formula	system	theory	ionization potential [eV]
SnS$_{2}$	atomically thin sheet, uniaxial strain ε$_{xx}$ = -1.6%, x ∥ shortest lattice vector	GGA-PBEsol	6.64
GeAsSe	atomically thin sheet, uniaxial ΔL/L$_{0}$ = +2% along the in-plane direction orthogonal to a shortest lattice vector	HSE06@PBE	6.17